Calculated properties

Within AM05, Al3FeTaZr in R3m, no. 160 is found to have an enthalpy of formation of -0.4 eV atom⁻¹.
Within PBEsol, In3Ga3P5Bi in Cm, no. 8 is found to have a Hill shear modulus of 33.30 GPa, a Young's modulus (Voigt–Reuss–Hill average) of 85.27 GPa, a highest Γ-point phonon frequency of the simulation cell of 347.4 cm^-1, an isotropic Poisson ratio (VRH) of 0.280, an isotropic aggregate VP of 4.578 km/s and a transverse sound velocity vt of the polycrystalline aggregate of 2.529 km/s.